Computed values

1. otherwise H-covered Si(001)-2×1, band of the antisymmetric deformation of SiH3 bonded to Si (2 modes per cell) at the reacting site after the step Si2H6(g) → Si2H5* + H* (at the two atoms of one dimer (bare Si and bare Ge)), 2.4 nm² cell: PBEsol (remark: the product may have lower forms) ω_harm (intensity-weighted mean) 881 cm^-1
2. α-cristobalite SiO2(101) with 4.9 single silanols per nm², band of the C-C stretch of CH bonded to two C (mixed with the bend of CH bonded to two C; skeletal bend at Si bonded to C and three O; the 3rd highest in wavenumber of 4 such; one mode per cell) at the reacting site after the step O-H* + SiPh(OMe)3 → O-SiPh(OMe)2* + MeOH, 1.6 nm² cell: rev-vdW-DF2 (remark: such values missed their lab check in r2SCAN+rVV10; the product may have lower forms) harmonic normal-mode frequency 1294 cm^-1